ZnSrBaAs₂ [Cmc2₁], neutral arsenic vacancy (8-fold site), 30-atom supercell, elemental reference states / r2SCAN / E_form 3.43 eV